DFT results

| Compound | Space group | System | Theory | Remark | Result |
|---|---|---|---|---|---|
| NiAl | Pm-3m | S trapped at a vacancy of Ni, S next to 8 Al and 6 Ni | RPBE on rescaled r2SCAN geometries | not checked against measurements | E_b of interstitial S to the vacancy (no ZPE, E_b > 0 for attraction) 2.39 eV; S–vacancy binding energy (relative to interstitial S, positive for attraction, with r2SCAN ZPE correction) 2.43 eV |
| TiSi2 | Fddd | S trapped at a vacancy of Ti, S next to 4 Ti and 6 Si, one Si atom moved from its own site to a site of Ti | r2SCAN | not checked against measurements | E_b of interstitial S to the vacancy (no ZPE, E_b > 0 for attraction) 2.21 eV; interstitial S–vacancy binding energy including zero-point energy (positive = attractive) 2.21 eV |